Computed values

We ran isotropic Eliashberg theory in r2SCAN on Sc6As5Se (space group C2/m) and found that its superconducting critical temperature T_c from the isotropic Eliashberg equations is 0.0 K.
When PdGa (space group P213) is calculated with isotropic Eliashberg theory in r2SCAN, the superconducting critical temperature T_c from the isotropic Eliashberg equations is 0.0 K.
When ZrTa2C2 (space group R-3m) (spin-orbit: if heavy) is calculated with Eliashberg theory (on r2SCAN's linear response, with PBEsol's spin-orbit correction), the superconducting critical temperature T_c from the isotropic Eliashberg equations is 0.0 K, the anisotropic Eliashberg T_c (r2SCAN, with any spin-orbit correction) is 0.0 K, the electron-phonon coupling constant is 0.22, the Allen-Dynes logarithmic average frequency ω_ln (r2SCAN, any SOC correction included) is 31.1 meV, the electronic heat capacity coefficient calculated with r2SCAN, after any correction for spin-orbit interaction is 2.78 mJ/(mol K²) and the λ × mean-squared phonon energy from r2SCAN (SOC correction included, if any) is 508 meV².
When Ni2AgSi4 (space group R-3m) is calculated with isotropic Eliashberg theory in r2SCAN, the superconducting critical temperature T_c from the isotropic Eliashberg equations is 0.0 K.
When YTiB4 (space group P6/mmm) is calculated with isotropic Eliashberg theory in r2SCAN, the superconducting critical temperature T_c from the isotropic Eliashberg equations is 0.0 K.
When Zr6C2N (space group C2/m) (spin-orbit: if heavy) is calculated with isotropic Eliashberg theory in r2SCAN, the superconducting critical temperature T_c from the isotropic Eliashberg equations is 3.4 K.
We ran isotropic Eliashberg theory in PBEsol on Zr3Co3In (space group Cmcm) and found that its superconducting critical temperature T_c from the isotropic Eliashberg equations is 0.9 K.
When Cu6Zn2Ge (space group P-1) is calculated with isotropic Eliashberg theory in r2SCAN, the superconducting critical temperature T_c from the isotropic Eliashberg equations is 0.0 K.